{"formula": "Ag3TeSe", "sg": "R-3m", "xc": "r²SCAN+rVV10", "first-neighbor distance r(Ag–Se) [Å]": 2.47, "first-neighbor distance r(Ag–Te) [Å]": 2.61}
{"formula": "InGa3Te4", "sg": "P63mc", "xc": "r²SCAN+rVV10", "smallest gallium–gallium separation d_min [Å]": 2.43, "first-neighbor distance r(In–Ga) [Å]": 2.60, "first-neighbor distance r(Ga–Te) [Å]": 2.68, "first-neighbor distance r(In–Te) [Å]": 2.80}